With r2SCAN + transition-state theory, we obtain for interstitial O in a-InGaZnO4 at a reduced density of 5.53 g/cm³ (mean value over the sites) (remark: a learned potential made the glass; not checked against measurements; it may sooner change its charge at some sites; a lower hop is often missed) a log10 of the lowest-barrier hop's rate per second (charge -2, the spare oxide ion moves on, at 100 °C) of -0.2, a log10 of the lowest-barrier hop's rate per second (charge -2, the spare oxide ion moves on, at 250 °C) of 3.6 and a log10 of the lowest-barrier hop's rate per second (charge -2, the spare oxide ion moves on, at 400 °C) of 5.6.

With r2SCAN + transition-state theory, we obtain for interstitial H in amorphous In-Hf oxide (In:Hf = 5:1) (mean over sites) (remark: a learned potential made the glass; not checked against measurements; in r2SCAN it would probably ionise first at some sites) a log10 of the lowest-barrier hop's rate per second (charge -1, H moves among the metals, at 100 °C) of 1.4, a log10 of the lowest-barrier hop's rate per second (charge -1, H moves among the metals, at 250 °C) of 4.8 and a log10 of the lowest-barrier hop's rate per second (charge -1, H moves among the metals, at 400 °C) of 6.7.

Calculations on V_O in amorphous In-Zn-O (In:Zn = 2:1 at. ratio) (mean value over the sites) with HSE06 (relaxed in HSE06) + transition-state theory with r2SCAN prefactors (remark: a learned potential made the glass; not checked against measurements) yield a log10 of the lowest-barrier hop's rate per second (charge +2, the vacancy moves, at 100 °C) of 4.1 and a log10 of the lowest-barrier hop's rate per second (charge +2, the vacancy moves, at 250 °C) of 6.6.

Calculations on F on O's site in amorphous In-Ga-Zn oxide (In:Ga:Zn = 4:2:3) (mean over sites) with HISS + transition-state theory with r2SCAN prefactors (remark: a learned potential made the glass; not checked against measurements; a lower hop is often missed; one hop doesn't show how mobile it is) yield a log10 of the lowest-barrier hop's rate per second (charge +1, F moves to another place, at 100 °C) of -11.2, a log10 of the lowest-barrier hop's rate per second (charge +1, F moves to another place, at 250 °C) of -4.2 and a log10 of the lowest-barrier hop's rate per second (charge +1, F moves to another place, at 400 °C) of -0.3.